Calculated properties

At the r²SCAN ΔSCF level, a Pb_Zn center in cubic ZnS (charge +2, atom: S with 3 Zn at 2.42 Å and 1 Pb at 2.52 Å, 2.5 Å from the defect) (remark: such values missed their lab check, which had only other elements; less sure, as charge may have moved towards the hole) shows a S 2p binding energy shift with respect to the pristine bulk of 1.17 eV and a final-state term of the S 2p CLS (referenced to the defect-free bulk) of -0.45 eV.